Crystal  Symmetry  Case  Functional  Remark  Result
B8 AlAs  -  P = 4 GPa  PBE  -  density of states at the Fermi level 0.185 states/eV per atom
SnCuO2  #8  -  LDA  -  density of states at the Fermi level 0.281 states/eV per atom
Cs2ZrF4Br2  #123  uniaxial strain ∥ [001]: +2%, transverse dimensions constant  PBEsol  doubtful  density of states at the Fermi level 0.387 states/eV per atom
LaAgO2  P-6m2  -3% biaxial strain in the (0001) plane  PW91  -  density of states at the Fermi level 0.026 states/eV per atom
Mn4Bi3As  #187  -  vdW-DF-cx  -  density of states at the Fermi level 0.487 states/eV per atom; spin polarisation near the Fermi level 3.18 %; largest spin moment on one atom 3.472 μB
FeCoNi  #107  -  r2SCAN  -  density of states at the Fermi level 0.901 states/eV per atom; mean Fermi velocity 3.035 10⁵ m/s; spin polarisation near the Fermi level -71.29 %; largest spin moment on one atom 2.893 μB
SiIn  #225  -  PBEsol  -  density of states at the Fermi level 0.487 states/eV per atom; mean Fermi velocity 12.48 10⁵ m/s
TiSe2  #137  P = 4 GPa  LDA  -  density of states at the Fermi level 0.147 states/eV per atom